* tetragonal (P42/nmc) ZrO2 with La on 6.25% of the cation sites and compensating vacancies on 1.56% of the O sites, clamped to the polar phase's (111) plane at +1% biaxial strain, in its own lowest orientation, one quasi-random Zr30La2O63 cell: r2SCAN+rVV10 crystal volume per cation-sublattice site 34.63 Å3, mean in-plane stress (tensile positive) 2.5 GPa
* O vacancy with added Cl near the amorphous HfO$_{2}$/amorphous InGa$_{3}$Zn$_{2}$O$_{8}$ interface, 0.2 Å deep in a-HfO$_{2}$, measured from interface 1: DFT-r2SCAN (remark: one site in one model; shallow levels aren't counted) lowest-formation-energy charge state across the whole amorphous InGa$_{3}$Zn$_{2}$O$_{8}$ band gap 1 e
* Ti-doped polar orthorhombic Hf$_{0.5}$Zr$_{0.5}$O$_{2}$ (Pca2₁) with Ti on 6.25% of cation sites, (111) film, +3% biaxial strain, Hf$_{15}$Zr$_{15}$Ti$_{2}$O$_{64}$ SQS cell, single domain, axis 1 = long axis, axis 3 ∥ P (fluorite reference): DFT (LDA) (remark: not checked against measurements; linear only in small strains) piezoelectric stress coefficient e$_{31}$ -3.85 C/m2, piezoelectric stress coefficient e$_{32}$ -2.93 C/m2, piezoelectric stress coefficient e$_{15}$ -0.83 C/m2, piezoelectric stress coefficient e$_{24}$ 0.78 C/m2
* RhH(CO)$_{4}$ + SiH$_{4}$ → Rh(SiH$_{3}$)(CO)$_{4}$ + H$_{2}$ (silylation, gas phase): CCSD(T)//ωB97X-D3(BJ) (remark: not checked against measurements) reaction enthalpy ΔH$_{r}$ (298 K) -31.3 kJ mol⁻¹